First-principles data

Q: What does PBE give for SOD-MgO?
A: The lattice constant a is 5.627 Å, the density is 2.254 g/cm3, the average nearest-neighbor distance is 1.989 Å, the shortest O–X distance (X in the first shell) is 1.989 Å and the longest center-to-vertex distance in the O coordination polyhedron is 1.989 Å.
When MgO (periclase, Fm-3m) is measured, the density is 3.56 g/cm³ (listed as specific gravity).

Task: estimate the PET-OMat-S (machine-learned potential) result for Sn2RbPCl6 (P4/mmm, no. 123).
Answer: bulk modulus B0 25 GPa

Q: What does PBE give for SnGa (Aem2)?
A: The average DOS within approximately ±0.2 eV of the Fermi level is 0.417 states/eV per atom.

Q: What does PBEsol give for Ni2Pd2SiGe3 (Pm, no. 6)?
A: The lattice constant a is 5.477 Å, the unit cell dimension b is 3.458 Å, the cell parameter along the c axis is 5.981 Å, the density is 8.447 g/cm3, the average nearest-neighbor distance is 2.374 Å and the cell angle beta (conventional cell) is 90.21 °.

Task: estimate the PET-OMAD-S (machine-learned potential) result for AlInYAs3 (I4mm, no. 107).
Answer: E_f -0.5 eV atom⁻¹

Task: estimate the LDA result for TaBiSe4 (P-6m2, no. 187) (remark: doubtful: it includes the strain energy of another functional's geometry).
Answer: E_f -0.3 eV atom⁻¹

Task: estimate the MACE-MPA-0 (machine-learned potential) result for NiCoMn2Sb2 (R3m, no. 160) ((11-20) plane strained biaxially by -0.8%).
Answer: total energy per atom referenced to zero strain 1.500 meV per atom and avg. in-plane stress (+ = tension) -1.796 GPa

Q: What does PBE give for Ga2AsBi (P3m1, no. 156) (-1% [1-100] uniaxial strain)?
A: The total energy per atom referenced to zero strain is 0.495 meV per atom and the uniaxial stress σ (positive in tension) is -0.617 GPa.

Q: What does PBEsol give for Ni2Pt2GeSi3 (Pm, no. 6) ((001) plane strained biaxially by +0.8%)?
A: The longest center-to-vertex distance in the Ge coordination polyhedron is 2.838 Å and the lattice strain perpendicular to the (001) planes is -0.815 %.

Q: What does PBEsol give for C15 V2Zr (+2.4% (001) biaxial strain, out-of-plane dimension fixed) (remark: without LO-TO splitting)?
A: The top zone-centre optical mode is 219 cm⁻¹.

Task: estimate the PBE+U result for NaCo2BiO4 (P4/nmm).
Answer: E_f -1.4 eV atom⁻¹

Q: What does LDA give for ZrPbO3 (P4mm, no. 99) (remark: doubtful: it includes the strain energy of another functional's geometry)?
A: The ΔE relative to Pm-3m is -27.46 meV per atom.

Q: What does PBEsol give for Hg2MnGe2 (Fmmm, no. 69) (remark: not the ground state)?
A: The magnetic moment per atom is 0.2 μ_B/atom.

Q: What does PBE give for NbTaHfC3 (P-3m1, no. 164) (P-3m1 site ordering, fraction of unlike pairs = 33%)?
A: The atomic volume is 12 Å³/atom.

Q: What does mBJ give for Sn3SiO8 (P2/m, no. 10)?
A: The theoretical direct band gap is 2.932 eV.

Q: What does PBE give for rock-salt CaSe (Fm-3m)?
A: The static relative permittivity is 13.
Experimentally, it has a static permittivity of 7.8.